When orthorhombic Pd4Al7Co (Immm, #71) (close dopant pair) is calculated with r²SCAN, the shortest Co–Co distance is 2.642 angstrom.
We ran r²SCAN on Hf6Zn5CoN2 (R-3m) (far pair) and found that its shortest Co–Co distance is 5.278 angstrom.